DFT results

RbMgTlF₄ in I4mm, No. 107, +1.2% biaxial strain in the (001) plane; PBEsol; static k value 17
Ta₂ZrV₂N₅ in P3m1, No. 156, on the lattice of Ta2NbV2N5; r2SCAN; mean nearest-neighbor separation 2.133 angstrom; Zr-site bond length averaged over the 6 nearest neighbours 2.272 angstrom